germanium oxide (#9); r2SCAN; ΔHf: -1.73 eV/atom [measured: GeO2 (phase not stated): formation enthalpy -138.7 kcal/mol (crystalline)]
Ba₂SrTi₃O₉ (#156); MACE-MPA-0 (machine-learned potential); ΔHf: -3.25 eV/atom